Simulation summary

Crystal  Symmetry  System  Functional  Result
Ag1 As1 Sc2 Se2  I-4m2  ε_[100] = +2%, uniaxial  vdW-DF3-opt2  E_strain 0.774 meV atom⁻¹; uniaxial stress (tension positive) 0.442 GPa
C6 Si5 Sn1  P3m1  (0001) in-plane biaxial strain of -0.8%  r²SCAN  E_strain 2.546 meV atom⁻¹; direction-averaged in-plane stress σ_ip (positive for tension) -4.483 GPa
As2 Cs1 Mg4 P1  P4/mmm  (100) in-plane biaxial strain of +1%  r2SCAN+SOC  E_strain 1.181 meV atom⁻¹; direction-averaged in-plane stress σ_ip (positive for tension) 0.705 GPa
Ba2 H2 Se1  I4/mmm  (100) in-plane biaxial strain of +1%  PBEsol  E_strain 1.206 meV atom⁻¹; direction-averaged in-plane stress σ_ip (positive for tension) 0.825 GPa
ordered MgS0.4Te0.6  I-4m2  [110], [001] shear strain component = +3.6%  OFR2  E_strain 2.205 meV atom⁻¹; shear stress component 0.719 GPa
h-BN  P63/mmc  +2.4% shear strain between [11-20] and [0001]  GFN1-xTB (tight binding)  E_strain 0.006 meV atom⁻¹; shear stress component 0.007 GPa
Cd1 N2 Si1  I-42d  (001) in-plane biaxial strain of +1.2%  r²SCAN  E_strain 2.242 meV atom⁻¹; direction-averaged in-plane stress σ_ip (positive for tension) 2.513 GPa
Mo1 S1 Te1  Cm  ε_[010] = +3%, uniaxial  rVV10  E_strain 7.875 meV atom⁻¹; uniaxial stress (tension positive) 3.561 GPa